DFT results

## calcium sulphate (CaSO4) [I4_1/amd, No. 141]
DFT-HSE06 results
theoretical band gap: 8.0 eV

## PaCI [C2/m, No. 12]
DFT-HSE06 results
theoretical band gap: 0.0 eV

## sodium cobalt aluminum oxide Na2CoAlO4 [C2/m, No. 12]
r2SCAN+U results
theoretical band gap: 3.1 eV

## magnesium manganese fluoride MgMnF6 [R-3, No. 148]
DFT-HSE06 results
theoretical band gap: 5.2 eV

## NaB2F7 [R-3, No. 148]
DD-r2SCANH results
theoretical band gap: 16.0 eV

## lanthanum platinum germanide La2Pt3Ge5 [Cmc2_1, No. 36]
DFT-r2SCAN results
theoretical band gap: 0.0 eV

## calcium magnesium cadmium phosphide CaMg4CdP4 [P-3m1, No. 164]
DFT-HSE06 results
theoretical band gap: 1.7 eV

## cesium strontium fluoride (CsSrF3) [Pnma, No. 62]
DFT-HSE06 results
theoretical band gap: 8.5 eV

## bismuth platinum bromide Bi4PtBr4 [C2/m, No. 12]
r2SCAN+D4 results
theoretical band gap: 0.0 eV

## lithium bismuth sulfide LiBiS2 [R-3m, No. 166]
DFT-HSE06 results
theoretical band gap: 2.0 eV

## vanadium antimonate (VSbO4) [Cmmm, No. 65]
DFT-HSE06 results
theoretical band gap: 2.5 eV

## cesium thallium oxide CsTlO2 [P4_12_12, No. 92]
DFT-HSE06 results
theoretical band gap: 2.5 eV

## sodium niobium selenide Na3NbSe4 [P-43m, No. 215]
DFT-PBE results
theoretical band gap: 2.3 eV

## LaMgPt intermetallic [P-62m, No. 189]
DFT-r2SCAN results
theoretical band gap: 0.0 eV

## rubidium potassium iron sulfide RbKFe2S4 [C2, No. 5]
DFT-r2SCAN results
theoretical band gap: 1.3 eV

## vacancy-ordered double perovskite rubidium hexachlorotitanate [Fm-3m, No. 225]
DFT-HSE06 results
theoretical band gap: 3.5 eV

## barium lutetium platinum oxide BaLu2PtO5 [P4/mbm, No. 127]
DD-r2SCANH with spin-orbit coupling results
theoretical band gap: 4.5 eV

## lithium triborate (LiB3O5) [Pna2_1, No. 33]
DFT-HSE06 results
theoretical band gap: 9.8 eV

## Fe3O2Br5 [Cmcm, No. 63]
r2SCAN+U+rVV10 results
theoretical band gap: 1.9 eV

## potassium zinc manganese fluoride K2ZnMnF6 [Fm-3m, No. 225]
DFT-r2SCAN results
theoretical band gap: 2.8 eV

## zinc gold gallium telluride Zn2AuGaTe4 [I-42m, No. 121]
r2SCAN+rVV10 results
theoretical band gap: 0.8 eV

## europium iridium phosphide EuIr2P2 [I4/mmm, No. 139]
DFT-r2SCAN results
theoretical band gap: 0.0 eV

## potassium dithioferrate (KFeS2) [C2/c, No. 15]
DFT-PBE results
theoretical band gap: 0.6 eV
lab value: band gap = 0.35 eV

## RbKNb2O6 [Imm2]
DFT-HSE06 results
theoretical band gap: 3.8 eV

## ordered Cs1.5Na0.5Cl [P-3m1, No. 164]
DFT-HSE06 results
theoretical band gap: 0.0 eV

## Na3InV2O8 [C2/m]
DFT-r2SCAN results
theoretical band gap: 3.7 eV

## Fe2PO4Cl [Fddd, No. 70]
r2SCAN+U results
theoretical band gap: 2.4 eV

## K2InH6B [P2_1/m, No. 11]
DFT-r2SCAN results
theoretical band gap: 1.4 eV

## zirconium diiodide (ZrI2) [P2_1/m, No. 11]
DFT-HSE06 results
theoretical band gap: 0.8 eV
lab value: ZrI2 (α (β-MoTe2 type), P21/m): band gap = 0.1 eV (approximate, electrical)

## distrontium silicide (Sr2Si) [P4/nmm, No. 129]
DFT-PBE results
theoretical band gap: 0.3 eV

## DyI3 [Cmcm]
rev-vdW-DF2 results
remark: 4f levels left out
theoretical band gap: 1.7 eV

## CsCa4Bi3 intermetallic [P4/mmm, No. 123]
DFT-HSE06 results
theoretical band gap: 0.6 eV